First-principles data

C3Mg2 (C2/m, monoclinic) (+1.5% isotropic strain within the (100) plane) was studied in HSE06, where its volume equals 11.0 Å³ per atom.